DFT results

## isolated Ga⁰–Re⁰ atom pair, lowest-energy spin-unrestricted solution found
scalar-relativistic r2SCAN results
expectation value of S² (1.4 Å apart): 6.04
expectation value of S² (1.5 Å apart): 6.04
expectation value of S² (1.6 Å apart): 6.05
expectation value of S² (1.8 Å apart): 6.08
expectation value of S² (2 Å apart): 6.15
expectation value of S² (2.2 Å apart): 6.29

## isolated Si⁰–Zn⁰ atom pair, lowest state found, V(r)/(Z_1Z_2e²/4πε_0r)
scalar-relativistic r2SCAN results
remark: not checked against measurements
screening function (1.8 Å apart): 0.000255
screening function (2 Å apart): -0.000184
screening function (2.2 Å apart): -0.000375

## the second transition state in the aqueous cleavage of the Si-N bond of Si(NH2)(OH)2-NHSiH3 (a cluster model of silicon nitride) by OH⁻, 3 further explicit waters, etchant at 1 mol/L, associative path; at this point: H transfer
B3LYP-D4/C-PCM results
Si-N distance (bond to the leaving group): 1.741 Å
magnitude of the imaginary frequency: 775 cm-1

## wurtzite gallium(III) nitride, calcium at the gallium position, μ$_{tot}$(q = 0) = 1 μB, μ$_{tot}$(q = -1) = 0 μB
r2SCAN + one-dimensional multiphonon theory with HSE06 coupling results
remark: from an extrapolated curve; near or past the s-wave limit, so it only shows fast capture; such values missed their lab check badly, and real capture can be far faster
direct multiphonon capture cross-section at 300 K (hole capture at charge -1): 1.3e-13 cm²

## HCl on the (110) surface of molybdenum
optB88-vdW//rev-vdW-DF2 results
remark: the same calculation in rev-vdW-DF2 missed its lab check; some starts fell apart, so it may be short-lived
adsorption energy (negative if bound): -0.37 eV

## dissociative electron ionisation of isolated Fe(O$_2$CH)$_2$ (products: Fe(O$_2$CH), rearranged O$_2$CH⁺, 2 e⁻)
PBE0-D3(BJ)//ωB97X-D3(BJ) results
remark: not checked against measurements; a ground state's spin is unsure
thermochemical threshold energy at 0 K: 12.41 eV

## amorphous InGaZnO4 of low density (5.53 g/cm³), Ga atom (with a share of the trapped electrons; neighbours O at 1.88, 1.93 and 1.95 Å; nearest metal Zn at 2.55 Å; 1.63 Å from the defect) at an O vacancy (charge 0; the missing O was bonded to 1 In, 1 Ga and 2 Zn; nearest metals Ga at 1.6 Å, Zn at 1.8 Å, In at 2.2 Å, Zn at 2.6 Å and Ga at 3.5 Å)
r2SCAN ΔSCF results
remark: not checked against measurements; a learned potential made the glass
core-level Ga 2p binding-energy shift (relative to its element's mean in the defect-free film): -0.48 eV

## Si dangling bond (backed by two O and one Si) with added F near the interface of SiO2 on Si(111), at a depth of 1.4 Å in amorphous SiO$_2$ from interface 1
DFT-r2SCAN results
remark: one site in one model; the site was built around H, so may be tight; a lower structure may be missing; not checked against measurements
binding energy (positive if bound) relative to a free F atom (charge 0 before and after): 6.76 eV
binding energy (positive if bound) relative to a free F atom (Fermi level at the VBM of Si): 6.43 eV
binding energy (positive if bound) relative to a free F atom (Fermi level at mid-gap of Si): 6.76 eV
binding energy (positive if bound) relative to a free F atom (Fermi level at the CBM of Si): 6.76 eV

## process e⁻ + Ru(CO)$_2$(N$_2$) → Ru(CO)(N$_2$)⁻ + CO (DEA, gas phase)
B2GP-PLYP-D3(BJ)//ωB97X-D3(BJ) results
remark: not checked against measurements
thermochemical threshold energy at 0 K: 0.50 eV

## aqueous conversion of [MoO2(C2O4)(H2O)2] (distorted octahedral, singlet, ligand bound by 2 carboxyl O) to [MoO2(C2HO4)(OH)(H2O)2] (octahedral, singlet, ligand bound by 1 carboxyl O, protonated at carboxyl O), balanced by liquid water; ligand, in any protonation state: oxalate
r2SCAN-D4/SMD//B3LYP-D4 with no outer waters results
remark: not checked against measurements
standard Gibbs energy change at 25 °C: 11.8 kJ/mol

## a-Ta$_2$O$_5$ with an OH site density of 4.7 sites/nm², reaction Ru(tmm)(CO)3 → Ru(tmm)(CO)2* + CO (Ru(tmm)(CO)3 = tricarbonyl(trimethylenemethane)ruthenium) at a full inhibitor layer of trimethoxy(propyl)silane (bound by Si(nPr)(OMe)3 + H* → SiC5H13O2* + CH4O; 1.6 per nm²), less one molecule per cell,, in-plane cell area 1.27 nm², pressure of the gas 10 Pa
transition-state theory on HSE06-D3(BJ)//r2SCAN+rVV10 results
remark: not checked against measurements; an unconfirmed saddle; one patch of a glass that a learned potential made; the slab has a lower form; with estimated vibrations
log10 of the net rate per site in s⁻¹, ignoring competing reactions (150 °C): -11.8
log10 of the net rate per site in s⁻¹, ignoring competing reactions (250 °C): -9.7
log10 of the net rate per site in s⁻¹, ignoring competing reactions (350 °C): -8.3

## the aqueous cleavage of the Si-O bond of Si(OH)F2-OSiH3 (a cluster model of SiO2) by H2PO4⁻, 3 further explicit waters, etchant at 1 mol/L, associative path
PBE0-D3(BJ)/SMD//B3LYP-D4 results
remark: this method missed its lab check; the change with temperature is unreliable
log10 of the Eyring rate per bond in s⁻¹ (80 °C, 1 mol/L of etchant): 6.6
log10 of the Eyring rate per bond in s⁻¹ (160 °C, 1 mol/L of etchant): 6.0

## Mo(110) substrate with a pseudomorphic Al coating, 3-layer film
r2SCAN+rVV10 results
work function: 4.07 eV
shortest distance from the first layer to substrate Mo: 2.65 Å
Bader charge per atom of the first layer: 0.46 e
magnitude of the top layer's Hirshfeld spin moment per atom: 0.00 μB

## SiH3Br adsorbed on W(110)
detailed balance with unit sticking on rev-vdW-DF2 results
remark: this method missed its lab check on binding energies; some starts fell apart, so it may be short-lived
log10 of the desorption rate constant in s⁻¹ (200 °C): -12.8
log10 of the desorption rate constant in s⁻¹ (300 °C): -7.7
log10 of the desorption rate constant in s⁻¹ (400 °C): -4.1

## COS adsorbed on the clean NiSi(010) surface, indexed in the Pnma setting with b shortest, molecular adsorbate, areal density 0.89 nm⁻²
vdW-DF2 results
remark: the thin slab distorts; the surface is metastable, as it has a lower form
shortest bond from adsorbate C to surface Si: 1.91 Å

## wurtzite-type ZnO with beryllium substituted on 25% of the cation sites, no applied stress, one SQS realization with cell contents Zn$_{36}$Be$_{12}$O$_{48}$, uniformly poled (one domain)
DFT-PBEsol results
remark: not checked against measurements; functionals disagree widely
piezoelectric constant e33: 1.06 C/m²

## 6-cation-layer CeO$_2$(100) slab (fluorite, Fm-3m) in vacuum, each surface carrying 3 added H$_2$O per 29 Å²
r2SCAN+rVV10 results
remark: the same calculation in HSE06 missed its lab check; some molecules are loosely bound and turn easily; sensitive to the arrangement of H; the k-mesh can miss a band edge
ionisation energy (from the bulk band edge, face with the higher vacuum level): 7.01 eV
ionisation energy (from the bulk band edge, face with the lower vacuum level): 6.73 eV

## an O vacancy in a stack of orthorhombic Hf0.5Zr0.5O2 between TiN(111) electrodes, 1.4 Å from the electrode's outer plane at interface 2, at a site bonded to 2 Hf + 3 Ti, 6.3×10¹³ per cm²
DFT-PBEsol results
remark: one site in one model; not checked against measurements
formation energy at the electrode's Fermi level (against O2 molecules): 5.22 eV
scavenging energy to move this site's O into the electrode (negative if favourable) (between the electrode's inner atoms): 6.32 eV
scavenging energy to move this site's O into the electrode (negative if favourable) (in a vacancy of N that the electrode already has): 0.68 eV
energy to move this site's O to the nearer interface (negative if favourable): -0.22 eV

## single H trapped at an O vacancy in amorphous In–Zn–O with an In:Zn cation ratio of 1:1, E$_F$ = E$_C$, with ½O$_2$ and ½H$_2$ as reference states
DD-PBE0 results
remark: a learned potential made the glass; not checked against measurements; some of its traps are shallow in r2SCAN, and may ionise in a larger cell
standard deviation over sites of the formation energy (charge -1): 0.75 eV

## wurtzite-type AlN with Y substituting 16.7% of the cations in c-axis-oriented columns, no external stress, supercell composition Al$_{40}$Y$_8$N$_{48}$
DFT (LDA) results
remark: the same calculation in r2SCAN+rVV10 missed its lab check
electromechanical coupling kt²: 10.1 %

## additional titanium atom in the amorphous TaN matrix, largest interstitial voids as initial sites, relaxed, arithmetic mean over sites
DFT-r2SCAN results
remark: this method missed its lab check; a learned potential made the glass; single hops understate the barrier to diffusion
barrier of the easiest single hop: 1.72 eV
solution energy at the easiest hop's saddle (against bulk Ti): 0.66 eV

## amorphous HfO2 with 6.7 OH per nm², (cyclopentadienyl)tris(dimethylamido)hafnium adsorbed, 1.19 nm² cell
r2SCAN+rVV10 results
remark: includes a rearrangement of the surface; one patch of a glass that a learned potential made
change in the cell's dipole moment on adsorption (positive if its positive end points outward): 0.25 e Å
zero-point correction to the adsorption energy: 0.16 eV
harmonic entropy of adsorption (250 °C, 1 bar): -300 J/(mol K)

## gaseous RuCl, name: ruthenium monochloride
binary-encounter-Bethe (BEB) theory on Hartree-Fock orbitals with an ωB97M-V threshold results
remark: not checked against measurements; its ionization threshold is unsure; Hartree-Fock's electronic state may differ from DFT's
peak total electron-impact ionization cross section: 9.70 Å²
electron energy at the peak of the ionization cross section: 68 eV

## H-terminated Si(110) (apart from the reaction site), band of the symmetric Si-H stretch of SiH2 bonded to C and Si (one mode per cell) at the reacting site before the step SiH2CH3* → SiH* + CH4(g) (at two bonded surface atoms (Si-SiH2CH3 and Si-H)), cell area 1.3 nm²
DFT-PBEsol results
mean length of the stretching bonds: 1.502 Å

## gas-phase dissociative electron attachment e⁻ + GaH(OMe)2 → Ga(OMe)2⁻ + H
ωB97M-V//ωB97X-D3(BJ) results
remark: not checked against measurements
thermochemical threshold energy at 0 K: 1.14 eV

## gas-phase ion-pair formation e⁻ + Si(O)HMe → SiHMe⁺ + O⁻ + e⁻
CCSD(T)//ωB97X-D3(BJ) results
remark: not checked against measurements
thermochemical threshold energy at 0 K: 13.42 eV

## loss of CO from Fe(C$_4$H$_6$)(CO)$_3$ to give Fe(C$_4$H$_6$)(CO)$_2$ in the gas phase, ligand: butadiene
PBE0-D3(BJ)//ωB97X-D3(BJ) results
remark: not checked against measurements; the double hybrid and the other functionals disagree; a ground state's spin is unsure
bond dissociation energy at 0 K: 1.75 eV

## tmeda adsorbed on Si-terminated CoSi2(111), tmeda: tetramethylethylenediamine
detailed balance with unit sticking on optB88-vdW//rev-vdW-DF2 results
remark: the same calculation in rev-vdW-DF2 missed its lab check on binding energies
log10 of the desorption rate constant in s⁻¹ (200 °C): 2.4
log10 of the desorption rate constant in s⁻¹ (300 °C): 5.2
log10 of the desorption rate constant in s⁻¹ (400 °C): 7.2

## bare Ru(0001) slab, inhibitor layer of 1,2-ethanedithiol (bound by ethanedithiol → C2H5S2* + ½ H2), 1.57 nm² supercell
rev-vdW-DF2//r2SCAN+rVV10 results
remark: r2SCAN+rVV10 missed its lab check on layers' densities and losses
reaction energy per added molecule (from 0 to 0.6 per nm²): -3.45 eV
reaction energy per added molecule (from 0.6 to 1.3 per nm²): -3.19 eV
reaction energy per added molecule (from 1.3 to 1.9 per nm²): -3.07 eV
reaction energy per added molecule (from 1.9 to 2.5 per nm²): -2.99 eV
reaction energy per added molecule (from 2.5 to 3.2 per nm²): -2.81 eV
reaction energy per added molecule (from 3.2 to 3.8 per nm²): -1.61 eV

## formation of Al(N(CH$_3$)$_2$)2Cl* and TiCl$_3$* from Al(N(CH$_3$)$_2$)2* and TiCl$_4$* on the Al termination of Al$_3$Ti(110)
harmonic transition-state theory on r2SCAN+rVV10//rev-vdW-DF2 results
remark: the same calculation in rev-vdW-DF2 missed its lab check on barriers; may include the slab's own magnetism
log10 of the backward rate constant in s⁻¹ (300 °C, per site at unit coverages): 5.2

## unimolecular decomposition of MoF$_2$Cl(g) to MoF$_2$(g) and Cl(g)
r2SCAN-D4//ωB97X-D3(BJ) results
remark: not checked against measurements
bond dissociation energy at 0 K: 4.21 eV

## 4H-silicon carbide, oxygen–arsenic defect pair ($\mathrm{O_{C}}$–$\mathrm{As_{Si}}$), energetically preferred configuration in each charge state
DFT-HSE06 results
remark: the pair may not be bound; its two charges lie on unlike sites or axes; not checked against measurements
transition level above valence band (+3/+2): 0.07 eV
pressure coefficient of the transition level's height above the valence band (+3/+2): 9 meV/GPa
pressure coefficient of the transition level's depth below the conduction band (+3/+2): -7 meV/GPa